HSE06+BSE gives orthorhombic Li2MgBr4 (Cmmm, No. 65) (+0.8% strain applied along the [010] axis) a refractive index n at 589 nm with electron-hole interaction of 2.025. PET-MAD-S 1.6 (machine-learned potential) predicts that trigonal GaAlB2P4 (P3m1, No. 156) has a formation enthalpy of -0.28 eV/atom. DFT-PBEsol predicts that monoclinic MgVF6 (Cm, No. 8) has a formation enthalpy of -3.04 eV/atom. r2SCAN+rVV10 predicts that Mo2ZrSe5Te (P3m1) has a formation enthalpy of -0.73 eV/atom. DFT-PBEsol gives orthorhombic Pd5Cu (Cmmm, No. 65) ((001)-plane biaxial strain: -0.75%) a mean density of states in a window of roughly ±0.2 eV centred on EF of 1.380 states/eV per atom, a strain energy per atom of 1.082 meV per atom and an average in-plane stress (σxx + σyy)/2 (tensile > 0) of -1.380 GPa. AM05 predicts that Cr6GaP (Pm-3) (remark: doubtful: it includes the strain energy of another functional's geometry) has a formation enthalpy of -0.27 eV/atom. PET-OMat-S (machine-learned potential) predicts that tetragonal Ti4O5 (I4/m, No. 87) (+2% biaxial strain in (100), no Poisson relaxation) has a strain energy per atom of 11.50 meV per atom and an average in-plane stress (σxx + σyy)/2 (tensile > 0) of 8.661 GPa. hybrid DFT (HSE06) gives tetragonal K5CoSeO2 (P4/mmm, No. 123) a largest local spin magnetic moment μ_spin of 1.911 Bohr magnetons. mBJ predicts that monoclinic CdZn4Se3Te2 (Cm, No. 8) ((001)-plane biaxial strain: -0.8%) has a calculated lowest direct band-gap energy E_dir of 1.923 eV. hybrid DFT (HSE06) predicts that hexagonal YbPd3B2 (P6/mmm, No. 191) (remark: 4f levels left out) has a calculated Eg of 0.00 eV. hybrid DFT (HSE06) predicts that tetragonal Ca5Ga4Pb (P4/mmm, No. 123) has a mean density of states in a window of roughly ±0.2 eV centred on EF of 0.344 states/eV per atom. HSE06+D3(BJ) gives orthorhombic C5H10CdN4O4S2 (P212121, No. 19) (P = 2 GPa) an average electron effective mass of 3.10 mₑ.